First-principles data

When the reaction Si4H10(g) → Si2H5* + Si2H5* (dissociative adsorption; the two halves go to facing atoms of two dimer rows) at whichever two nearby dimer atoms give the lowest path (bare Si and bare Si) on clean Si(001)-2×1 (2.36 nm² cell) is calculated with r2SCAN+rVV10, the zero-point correction to the activation barrier (from the adsorbed state) is 0.01 eV, the zero-point correction to the transition-state energy (relative to the separated reactants) is -0.01 eV and the zero-point correction to the adsorption energy before reaction is -0.03 eV.
We ran r2SCAN on an O atom (bonded to 4 In; 3.89 Å from the defect) at an O vacancy (charge +2; the missing O was bonded to 4 In; nearest metals In at 2.0 Å, In at 2.4 Å, In at 2.5 Å, In at 2.7 Å and In at 3.2 Å) in amorphous In2O3 (remark: such values missed their lab check; a learned potential made the glass; includes a lasting rearrangement of the glass) and found that its quadrupole coupling C_Q of ¹⁷O is -2.67 MHz and its field-gradient asymmetry η is 0.62.
We ran RPBE//rev-vdW-DF2 on the reaction cyclo[C(C(C)(CH3))CHCHC(CH2)CHCH]* + O* → cyclo[C(C(C)(CH3))CHCC(CH2)CHCH]* + OH* on Ru(0001) and found that its activation barrier from the separately adsorbed reactants is 1.90 eV.
We ran CCSD(T)//ωB97X-D3(BJ) on the reaction NiPr$_{2}$(g) + e⁻ → (CH$_{3}$)$_{2}$CHNC(CH$_{3}$)$_{2}$(g) + H⁻(g) (parent molecule: diisopropylaminyl radical) (remark: not checked against measurements) and found that its thermochemical threshold energy at 0 K is 0.46 eV.
We ran PBE0-D3(BJ)//ωB97X-D3(BJ) on electron-impact ion-pair formation from gas-phase In(SiCl$_{3}$)Cl$_{2}$ producing InCl$_{2}$⁻ and SiCl$_{3}$⁺ (remark: not checked against measurements) and found that its thermochemical threshold energy at 0 K is 7.17 eV.
We ran ωB97M-V/SMD//B3LYP-D4 on the aqueous oxidation of the Si-Si bond of SiH2(SiH3)-SiH3 (a cluster model of silicon) by HOCl (3 further explicit waters, etchant at 1 mol/L, one-step oxidation) (remark: this method missed its lab check; the change with temperature is unreliable) and found that its Gibbs energy barrier at 80 °C (largest rise from the reactants or any minimum reached first) is 124.3 kJ/mol and its log10 of the Eyring rate per bond in s⁻¹ (80 °C, 1 mol/L of etchant) is -5.5.
When triethylaluminium adsorbed on a full inhibitor layer of (dimethylamino)trimethylsilane (bound by SiMe3(NMe2) + H* → SiC3H9* + C2H7N; 2.8 per nm²), less one molecule per cell, on amorphous SiO$_{2}$ with 4.1 OH/nm² (in-plane cell area 1.45 nm²) is calculated with transition-state theory on r2SCAN+rVV10 (remark: not checked against measurements; one patch of a glass that a learned potential made; the slab has a lower form; with estimated vibrations), the Arrhenius activation energy of molecular desorption (250 °C) is 1.03 eV, the log10 of the prefactor of molecular desorption in s⁻¹ (250 °C) is 19.4, the log10 of the rate constant of molecular desorption in s⁻¹ (150 °C) is 7.1, the log10 of the rate constant of molecular desorption in s⁻¹ (250 °C) is 9.5 and the log10 of the rate constant of molecular desorption in s⁻¹ (350 °C) is 11.1.
We ran PBEsol + transition-state theory with r2SCAN vibrations on orthorhombic TiAl$_{2}$ (space group Cmmm) (exact stoichiometry, axes chosen so that b > a) (remark: the same calculation in r2SCAN missed its lab check on diffusion in compounds; a lower path may exist) and found that its Arrhenius activation energy at 300 °C of the net-transport (not tracer) diffusivity of Ti (along a) is 3.80 eV, its log10 of the net-transport (not tracer) diffusivity of Ti in cm²/s at 100 °C (along a) is -51.8, its log10 of the net-transport (not tracer) diffusivity of Ti in cm²/s at 300 °C (along a) is -33.9 and its log10 of the net-transport (not tracer) diffusivity of Ti in cm²/s at 400 °C (along a) is -29.0.
When an O atom (bonded to 2 In and 1 Zn; 3.93 Å from the defect) at an O vacancy holding one H (charge +1; as H on metal; the missing O was bonded to 1 In, 2 Ga and 1 Zn; nearest metals Ga at 2.0 Å, Ga at 2.0 Å, Zn at 2.1 Å, In at 2.4 Å and Zn at 3.7 Å) in low-density a-InGaZnO$_{4}$ (ρ = 5.24 g/cm³) is calculated with r2SCAN (remark: such values missed their lab check; a learned potential made the glass; the structure isn't a minimum in HSE06), the quadrupole coupling C_Q of ¹⁷O is 5.64 MHz and the field-gradient asymmetry η is 0.12.
When lanthanum- and fluorine-doped tetragonal HfO$_{2}$ (space group P42/nmc) with La on 12.5% of the cation sites and F on 6.25% of the anion sites (fully relaxed Hf$_{28}$La$_{4}$O$_{60}$F$_{4}$ supercell, one special quasi-random structure) is calculated with LDA (remark: the same calculation in r2SCAN+rVV10 missed its lab check; the tetragonal cell is distorted, and is tetragonal only on average), the energy relative to the polar Pca21 phase is 6.1 meV per formula unit.
When tetragonal NiCaGeH (space group P4/nmm) (crystal structure from r2SCAN) is calculated with r2SCAN + Boltzmann transport with a constant mean free path (remark: this method missed its lab check; so anisotropic that a polycrystal's value can lie far from the mean), the apparent carrier density from the size of the mean Hall coefficient at 295 K is 1.90 ×10²² cm⁻³ and the Hall mobility at 295 K per nm of mean free path is 2.12 cm²/(V s).
We ran scalar-relativistic r2SCAN on an isolated pair of neutral N and Lu atoms (lowest electronic state found, classical scattering by the repulsive part of the potential, N striking Lu at rest, by laboratory energy) (remark: not checked against measurements) and found that its nuclear stopping cross section (at 108 eV) is 38.4 eV Å², its nuclear stopping cross section (at 324 eV) is 72.0 eV Å², its nuclear stopping cross section (at 1080 eV) is 124 eV Å² and its nuclear stopping cross section (at 3240 eV) is 177 eV Å².
We ran RPBE on the Σ3 (111)[1$\bar{1}$0] symmetric tilt CSL boundary in CsCl-type NiAl with Ni substituted by P (solute coverage of one atom per 0.57 nm²) (remark: not checked against measurements) and found that its Rice-Wang change in the work of separation per solute atom (negative if embrittling) (solute at its most stable site on either fracture surface) is -1.93 eV.
We ran PBEsol on rescaled RPBE geometries on a N interstitial defect in cubic nickel (space group Fm$\bar{3}$m) (FM, lowest-energy site, N coordinated by 6 Ni, relative to N$_{2}$ gas) (remark: the same calculation in RPBE missed its lab check on heats of solution) and found that its solution energy (without zero-point energy) is 0.43 eV and its solution energy (with zero-point energy from RPBE) is 0.46 eV.
When P on O's site in monoclinic HfO2 (space group P21/c) (on the O site with 3 Hf neighbours at a mean 2.08 Å, net spin 0 μB at charge +5 and 1 μB at charge +4, in a metastable form at charge +4) is calculated with HISS (remark: it has rearranged away from the named sites; one charge is never the lowest (negative U); an unsure charge correction; such values missed their lab check), the vertical emission energy if radiative (electron capture at charge +5) is 1.33 eV and the vertical photoionization energy (electron release from charge +4) is 5.58 eV.
We ran optB88-vdW//rev-vdW-DF2 on Al(CH$_{3}$CH(CH$_{2}$)CH$_{3}$)Br$_{2}$* → AlBr$_{2}$* + CH$_{3}$CH(CH$_{2}$)CH$_{3}$* on the Al-terminated γ-TiAl(110) surface (remark: the same calculation in rev-vdW-DF2 missed its lab check; the saddle has no imaginary mode on a rigid slab) and found that its activation barrier from the adsorbed reactant is 0.36 eV and its energy of the transition state relative to the gas-phase reactant is -1.63 eV.
When aqueous [Mn(NH3)4(H2O)2]³⁺ (octahedral, quintet) is calculated with B3LYP-D4/C-PCM with 12 explicit outer waters, the mean bond length from Mn to ammonia is 2.044 Å, the mean bond length from Mn to water is 2.235 Å, the number of hydrogen bonds donated to the outer waters is 12 and the number of hydrogen bonds accepted from the outer waters is 1.
We ran HSE06 + Boltzmann transport with a constant mean free path on cubic PdBaSi (space group P2$_{1}$3) (crystal structure from r2SCAN) (remark: the same calculation in r2SCAN missed its lab check) and found that its apparent carrier density from the size of the mean Hall coefficient at 295 K is 0.403 ×10²² cm⁻³ and its Hall mobility at 295 K per nm of mean free path is 3.35 cm²/(V s).
When the model's 8 O atoms bonded to three W and one Al in the amorphous Al2O3 in a stack of a-Al$_{2}$O$_{3}$ between tungsten (110) contacts is calculated with PBEsol on r2SCAN geometries (remark: atoms' shifts narrowly missed their lab check; one small model of the interface; the stack has a lower, rebuilt form; the shift's zero is unsure by a few tenths of an eV), the mean initial-state O 1s binding-energy shift (relative to the mean line 3 to 5.5 Å from the metal in the amorphous Al2O3) is 0.96 eV, the lowest initial-state O 1s binding-energy shift (relative to the mean line 3 to 5.5 Å from the metal in the amorphous Al2O3) is 0.78 eV and the highest initial-state O 1s binding-energy shift (relative to the mean line 3 to 5.5 Å from the metal in the amorphous Al2O3) is 1.19 eV.
We ran PBE0-D3(BJ)//ωB97X-D3(BJ) on the gas-phase dissociative ionization e⁻ + HfBr(NMe2) → Hf(NMe2)⁺ + Br + 2 e⁻ (remark: not checked against measurements; the spin-orbit correction may lower a closed shell slightly too much) and found that its thermochemical threshold energy at 0 K is 10.45 eV.
When MeSO3H adsorbed on amorphous Si3N4 with 4.3 NH2 and 4.3 NH per nm² (adsorbed as the whole molecule, 0.86 per square nanometre) is calculated with RPBE-D3//r2SCAN+rVV10 (remark: not checked against measurements; one small patch, and a learned potential made the glass; the surface is metastable, as it has a lower form; at best metastable, as a reacted form is lower in r2SCAN+rVV10), the adsorption energy (negative if bound) is -0.65 eV.
When the gas-phase ion-pair formation e⁻ + AsH2(NEtMe) → AsH(NEtMe)⁺ + H⁻ + e⁻ is calculated with ωB97M-V//ωB97X-D3(BJ) (remark: not checked against measurements), the thermochemical threshold energy at 0 K is 8.72 eV.
We ran rev-vdW-DF2 on interstitial H at the coincidence interface of Al-terminated θ-CuAl2(001) with two sheets of graphene (1 solute per 1.08 nm², 3:20 surface-cell coincidence, twist 15°, graphene strain 3.5% and -0.4%) (remark: the same calculation in r2SCAN missed its lab check; an idealized interface, with no sites tried inside the graphene) and found that its Rice-Wang change in the work of separation per solute atom (negative if embrittling) (solute on the graphene fracture surface) is 1.34 eV.
We ran PBEsol + dilute-defect thermodynamics with r2SCAN vibrations on a vacant Al site in hexagonal Al$_{3}$Zr$_{4}$ (space group P6/mmm) (remark: the same calculation in r2SCAN missed its lab check on diffusion in compounds) and found that its log10 of the equilibrium concentration per lattice site at 400 °C (stoichiometric crystal) is -15.2, its log10 of the equilibrium concentration per lattice site at 400 °C (0.2 at.% excess Al) is -19.1 and its log10 of the equilibrium concentration per lattice site at 400 °C (0.2 at.% excess Zr) is -11.2.